DFT results

compound & symmetry & system & method & result \\
\hline
Mg$_{2}$Zn$_{6}$S$_{7}$Se & Cm & neutral vacant S site (site 4 of 7), relative to the pure elements, supercell of 32 atoms & r²SCAN & formation enthalpy 4.26 eV \\
Pt$_{5}$Zn$_{4}$Ga & P4/mmm & - & PET-MAD-S 1.6 (machine-learned potential) & bulk modulus B 177 GPa \\